[PBE0-D3(BJ) on r2SCAN+rVV10 geometries] amorphous Hf2Si2O5N2, reaction Hf-O + HCl → Hf-Cl + H-O of one molecule with one Hf-O bond, at one 2.24 Å bond picked for a low transition state, with the attacked Hf bonded to 3 O and 2 N, and the leaving O to 1 Si and 2 Hf at angles of 110° and 112° to the bond (remark: a learned potential made the glass; the molecule falls apart with no barrier; the attacked bond doesn't fully break): theoretical Γ-point electronic gap of the cell in the reaction's final state = 4.88 eV
[r2SCAN+rVV10] InGaZnO4 in the amorphous state, reaction Ga-O + HCl → Ga-Cl + H-O of one molecule with one Ga-O bond, at a representative 1.84 Å Ga–O bond, with the attacked Ga coordinated by 4 O, and the leaving O by 2 Ga and 1 Zn at 115° and 122° to that bond (remark: a learned potential made the glass; the molecule falls apart with no barrier; the attacked bond doesn't fully break): theoretical Γ-point electronic gap of the cell in the reaction's final state = 1.46 eV
[PBE0-D3(BJ) on r2SCAN+rVV10 geometries] As2Se3 in the amorphous state, reaction As-Se + NH3 → As-NH2 + H-Se of one molecule with one As-Se bond, one typical bond, r = 2.41 Å, θ(As–Se–As) = 94°, nearest neighbors of attacked As: 3 Se, of leaving Se: 2 As (remark: a learned potential made the glass): theoretical zone-center band gap of the bare supercell before adding the molecule = 2.62 eV, theoretical Γ-point band gap of the supercell in the pre-reaction complex = 2.49 eV, theoretical Γ-point electronic gap of the cell in the reaction's final state = 2.59 eV
[PBE0-D3(BJ) on r2SCAN+rVV10 geometries] Y2O3 in the amorphous state, reaction Y-O + H2 → Y-H + H-O of one molecule with one Y-O bond, single 2.29 Å bond picked for low TS energy, attacked Y 6-fold coordinated by O, leaving O 3-fold coordinated by Y with its other bonds at 104° and 151° to this one (remark: a learned potential made the glass): theoretical zone-center band gap of the bare supercell before adding the molecule = 5.94 eV, theoretical Γ-point band gap of the supercell in the pre-reaction complex = 5.99 eV
[r2SCAN+rVV10] B/P co-doped amorphous silica (3 B and 2 P per 14 Si, Si28B6P4O75 supercell), reaction P-O + H2S → P-SH + H-O of one molecule with one P-O bond, attack on P in one PO4 unit, breaking a representative 1.57 Å bond to the O that bridges 1 P and 1 Si at 123° (remark: the glass is a bond-switching model): theoretical zone-center band gap of the bare supercell before adding the molecule = 5.78 eV, theoretical Γ-point band gap of the supercell in the pre-reaction complex = 4.24 eV, theoretical zone-center band gap of the transition-state supercell = 4.52 eV, theoretical Γ-point electronic gap of the cell in the reaction's final state = 4.91 eV
[PBE0-D3(BJ) on r2SCAN+rVV10 geometries] Al3O3N in the amorphous state, reaction Al-N + H2 → Al-H + H-N of one molecule with one Al-N bond, at one 1.93 Å Al–N bond picked for a low product, with the attacked Al bonded to 2 O and 2 N, and the leaving N to 4 Al at 100°, 107° and 107° to the bond (remark: a learned potential made the glass): theoretical zone-center band gap of the bare supercell before adding the molecule = 5.61 eV, theoretical Γ-point band gap of the supercell in the pre-reaction complex = 5.67 eV, theoretical zone-center band gap of the transition-state supercell = 5.28 eV, theoretical Γ-point electronic gap of the cell in the reaction's final state = 5.87 eV
[PBE0-D3(BJ) on r2SCAN+rVV10 geometries] C96H54 model of a-C:H at 36 at% H, reaction C=C + NH3 → C(NH2)-CH of one molecule with one C=C bond, C=C bond length 1.32 Å (typical site), attacked C coordination 3 C, partner C coordination 3 C at angles of 116° and 126° to the bond (remark: the glass is a bond-switching model): theoretical zone-center band gap of the bare supercell before adding the molecule = 3.52 eV, theoretical Γ-point band gap of the supercell in the pre-reaction complex = 3.50 eV, theoretical zone-center band gap of the transition-state supercell = 3.13 eV, theoretical Γ-point electronic gap of the cell in the reaction's final state = 3.40 eV
[PBE0-D3(BJ) on r2SCAN+rVV10 geometries] MgSiO3 in the amorphous state, reaction Mg-O + H2 → Mg-H + H-O of one molecule with one Mg-O bond, a single bond of length 2.01 Å selected for low TS energy, target Mg bound to 4 O, departing O bound to 1 Si plus 3 Mg at 88°, 91° and 122° from the bond (remark: a learned potential made the glass): theoretical zone-center band gap of the bare supercell before adding the molecule = 6.43 eV, theoretical Γ-point band gap of the supercell in the pre-reaction complex = 6.47 eV, theoretical Γ-point electronic gap of the cell in the reaction's final state = 5.74 eV